{"formula": "Pd₂OCl₂", "sg": "I4₁/amd", "xc": "r²SCAN with the gap of HSE06, with independent particles", "film extinction coefficient at 193 nm": 1.11, "index of refraction of the film at 193 nm": 2.31}